First-principles data

r²SCAN ΔSCF on r²SCAN+rVV10 geometries predicts that a surface In atom (bonded to 3 P, and to S of the adsorbate; 0.4 Å below the adsorbate-free surface's top heavy atom) beside intact adsorbed EtSH on bare InP(110) (coverage 0.68 per nm²) (remark: its lab check passed, but had no case like this) has a XPS chemical shift of In 3d5/2 from the substrate component of 0.08 eV, an In 3d5/2 core-level shift excluding final-state screening, relative to the same line of the substrate of -0.10 eV and an In 3d5/2 final-state shift vs. the substrate line of 0.18 eV.

r²SCAN ΔSCF on r²SCAN+rVV10 geometries predicts that a surface In atom (bonded to 5 O; 0.9 Å below the surface's top heavy atom; one of 12 alike) of bixbyite In2O3 exposing an adsorbate-free (111) plane has a XPS chemical shift of In 3d5/2 from the substrate component of 0.19 eV, an In 3d5/2 core-level shift excluding final-state screening, relative to the same line of the substrate of 0.08 eV and an In 3d5/2 final-state shift vs. the substrate line of 0.11 eV.

HSE06 ΔSCF on r²SCAN+rVV10 geometries predicts that an In atom (bonded to 2 C and N, and to O of the surface) of intact adsorbed (3-dimethylaminopropyl)dimethylindium on bare amorphous InGaZnO4 (coverage 0.86 per nm²) (remark: its lab check passed, but had no case like this; one small patch, and a learned potential made the glass; partly dissociated, with a bond stretched by over 18%; at best metastable, as a reacted form is lower) has a XPS chemical shift of In 3d5/2 from the substrate component of 0.37 eV.

r²SCAN ΔSCF on r²SCAN+rVV10 geometries gives an In atom (bonded to 3 C, and to N of the surface) of intact adsorbed InMe3 on Si(100)-(2×1):H,NH2 with one of each on every dimer and all NH2 along the same edge of the row (at a coverage of 0.85/nm²) (remark: not checked against measurements) a BE(In 3d5/2) − BE(In 3d5/2, In bonded to 3 C in gaseous InMe3) of -2.67 eV, an initial-state part of the In 3d5/2 shift (relative to In bonded to 3 C in gaseous InMe3) of -1.23 eV and a final-state (screening) part of the In 3d5/2 shift (relative to In bonded to 3 C in gaseous InMe3) of -1.44 eV.

r²SCAN ΔSCF on r²SCAN+rVV10 geometries gives an In atom (in CH3In; bonded to C, and to 3 Ru of the surface) of reacted InMe3 (split into CH3In (on Ru) and 2 × CH3 (on Ru)) on pristine ruthenium (0001) substrate (at a coverage of 0.99/nm²) (remark: not checked against measurements; other products may be lower) a core-level In 3d5/2 binding-energy shift (relative to In bonded to 3 C in gaseous InMe3, after adding the adsorbate-free surface's work function) of -1.77 eV, an initial-state part of the In 3d5/2 shift (relative to In bonded to 3 C in gaseous InMe3, after adding the adsorbate-free surface's work function) of 1.43 eV and a final-state (screening) part of the In 3d5/2 shift (relative to In bonded to 3 C in gaseous InMe3, after adding the adsorbate-free surface's work function) of -3.20 eV.

PBEsol ΔSCF on r²SCAN+rVV10 geometries predicts that an In atom (bonded to 3 C, and to O of the surface) of intact adsorbed InMe3 on α-cristobalite SiO2(101) surface with 2.4 OSi(CH3)3 and 2.4 OH groups per nm² (at a coverage of 0.61/nm²) (remark: not checked against measurements; one of several forms of this termination) has a BE(In 3d5/2) − BE(In 3d5/2, In bonded to 3 C in gaseous InMe3) of -1.86 eV.